First-principles data

Ag14ZnSi (Amm2) by r2SCAN -> ΔEf 0.06 eV per atom
NbW2 (Fmmm) by r2SCAN -> Nb 4d partial density of states at the Fermi level per eV per Nb atom 0.39, W 5d partial density of states at the Fermi level per eV per W atom 0.32
Sc2CoNiGa10 (P4/mmm) by r2SCAN -> elastic shear modulus 57.9 GPa, Young's modulus E 146 GPa, Poisson's ratio 0.26, crystallographic density Dx 6.78 g/cm3, modulus of hydrostatic compression 102 GPa, universal anisotropy index A^U 0.24
Y8Ag2In (C2/m) by r2SCAN -> magnetization 0.035 T, spin polarization at the Fermi level 14 %